DFT results

* S₃Se₄Te₂Y₆ in P1, no. 1: r2SCAN+rVV10 (remark: doubtful: it includes the strain energy of another functional's geometry) excess enthalpy over a mechanical mixture of R3m Y₂SSe₂ and R3m Y₂STe₂ 13.50 meV atom⁻¹
* rhombohedral Bi₂Te₃ in R3̄m, no. 166, Bi-site Ru, on 1 of 14 sublattice sites: LDA (remark: doubtful: it includes the strain energy of another functional's geometry) substitution energy E_sub 1.06 eV
* GeSe₄Sr₃ in Pmn2₁, no. 31, neutral Sr-site vacancy (site 2 of 2), 32-atom simulation cell: MN15 calculated largest gap near EF 2.866 eV, calculated E_LUMO − E_HOMO 2.866 eV
* In₂Lu₃OSc₃ in Fmm2, no. 42: MACE-MPA-0 (machine-learned potential) ΔHf -0.91 eV/atom